Calculated properties

formula, space group, functional, lowest ω_opt(Γ) (< 0 if imaginary) [cm-1]
YHf₂Rh₃, No. 123, r2SCAN, 52.77